Calculated properties

LAK gives Al5Ru6Ti (I4/mmm, no. 139) a mean density of states in a window of roughly ±0.4 eV centred on EF of 0.651 states/eV per atom.
HSE06 hybrid DFT predicts that Bi substituting for P (next to 6 Nb) in Ta3Nb5As3P5 (P1) (1 in 10) has a mean density of states in a window of roughly ±0.4 eV centred on EF of 0.159 states/eV per atom.
r2SCAN meta-GGA predicts that a neutral Si vacancy (4-fold site) in NbNiSi2 (P4/nmm, no. 129) (32-atom cell) has a mean density of states in a window of roughly ±0.4 eV centred on EF of 0.535 states/eV per atom, a DOS spin polarization near EF of -4.24 %, a total spin magnetic moment of the cell of 1.781 μ_B and a max. atomic spin moment ms of 0.216 μ_B.
TM gives a Pd substitutional on Hf in rocksalt hafnium(IV) carbide (Fm-3m, no. 225) (25% Pd) a mean density of states in a window of roughly ±0.4 eV centred on EF of 0.488 states/eV per atom.